At the r2SCAN+rVV10 level, NbRuS4 (Pc) shows a density of 5.27 g/cm^3, a ΔE vs. competing phases of 67 meV per atom, an atomization energy per atom of 5.21 eV per atom and a DOS(EF) of 0.17 per eV per atom.